First-principles data

| crystal | system | functional | remark | Rh 3d5/2 core-level binding energy (CLBE, Fermi-level reference, aligned to one measured peak) [eV] | binding energy offset of the rhodium 3d5/2 photoemission peak from the substrate's own peak [eV] |
|---|---|---|---|---|---|
| bare (111)-oriented rhodium surface | surface Rh atom (bonded to 9 Rh, and to W of the adsorbate; 0.1 Å above the adsorbate-free surface's top heavy atom; one of 2 alike) beside the adsorbed product of the step WCl4* → WCl3* + Cl* (earlier: WCl5 dissociates at its bond to Cl), adsorbed at an areal density of 1.01/nm² | PBEsol ΔSCF on r2SCAN+rVV10 geometries | its lab check passed, but had no case like this; the product may have lower forms | 307.18 | -0.04 |